Simulation summary

Calculations on K2NaZnF6 (I4/m) with WC (remark: doubtful: the average over energy may be far from the value at the Fermi level itself, and can even change the other way) yield an average DOS within approximately ±0.2 eV of the Fermi level of 0.954 states/eV per atom. Calculations on Ti3Mo2Al (P4/mmm) with EAM (force field) (remark: doubtful: it relaxed to a cell whose proportions differ from the given one's by over 8%) yield a bulk modulus B of 129 GPa. With revTPSS, we obtain for Ge2CdBr6 (P-31m) (remark: doubtful: it includes the strain energy of another functional's geometry) an enthalpy of formation of -0.74 eV per atom. With PET-OMat-S (machine-learned potential), we obtain for IrNi5 (C2/m) a volume of 11.5 Å^3/atom.